Computed values

formula; symmetry; case; functional; remark; structural energy difference relative to the R3̄m form [meV per atom]
CdMgCl₂; C2/m; -; LDA; doubtful: it includes the strain energy of another functional's geometry; -12.16
NiFe₃; Cmmm; -; r2SCAN+rVV10; doubtful: it includes the strain energy of another functional's geometry; 14.33
TaS₂; Pa3̄; -; r2SCAN+rVV10; doubtful: it includes the strain energy of another functional's geometry; 403.3
MnTe₂; Fd3̄m; -; LDA; doubtful: it includes the strain energy of another functional's geometry; 1.64
Y₄La; I4/m; -; rVV10; doubtful: it includes the strain energy of another functional's geometry; 8.10
Ag₃Sr; Pnma; -; optB88-vdW; doubtful: it includes the strain energy of another functional's geometry; -35.55
TiSe₂; Pnma; -; PET-MAD-S 1.6 (machine-learned potential); doubtful: it includes the strain energy of another functional's geometry; 73.05
hcp Hf; P6₃/mmc; -; PET-MAD-S 1.6 (machine-learned potential); -; -39.21
InNa₅F₈; R3̄m; initial structure: C2/m; PET-MAD-S 1.6 (machine-learned potential); -; 0.00
1T-NiTe₂; P3̄m1; -; vdW-DF3-opt2; doubtful: it includes the strain energy of another functional's geometry; -58.02
HfSTe; P2/m; -; rev-vdW-DF2; -; -1.44